1. tetragonal ordered Ba0.5Sr0.5WO4 [I-4m2], (100)-oriented surface, slab thickness = 11.8 Å: hybrid DFT (HSE06) ionization potential 8.29 eV
2. GaNaK2As2, (010)-oriented film, about 7 Å thick, with cesium in place of the outermost potassium: DFT (PBEsol) ionization potential 1.69 eV
3. CsRbTlSb [Imm2], (100) surface, 4.6 Å film: hybrid DFT (HSE06) ionization potential 2.20 eV
4. tetragonal ordered Cd0.6Hg0.4S0.8Se0.2 [I-4m2], (100)-oriented surface, slab thickness = 8.3 Å: DFT (r2SCAN) ionization potential 5.84 eV